At the BEEF-vdW level, Br<sub>3</sub>Cl<sub>2</sub>In<sub>3</sub>Tl<sub>2</sub> (space group Cm, #8) (remark: doubtful: the cell and its end members may not have kept one structure) shows a mixing enthalpy with respect to C2/m Tl<sub>5</sub>Cl<sub>2</sub>Br<sub>3</sub> and C2/m In<sub>5</sub>Cl<sub>2</sub>Br<sub>3</sub> of 0.604 meV atom⁻¹.